Within B3LYP-D4/C-PCM with 12 explicit outer waters, aqueous [Ru(C2H7NO)2(H2O)2]²⁺ (octahedral, singlet, ligand bound by 2 alcohol OH and 2 amine N, protonated at coordinated alcohol O ×2; ligand, in any protonation state: ethanolamine) is found to have a d$_{av}$(Ru–N_amine) of 2.097 Å, a mean d(Ru–OH, alcohol) of 2.167 Å, a mean Ru–O(H2O) bond length of 2.180 Å, a number of hydrogen bonds donated to outer-sphere water molecules of 9 and a no. of H-bonds accepted from outer H₂O of 3.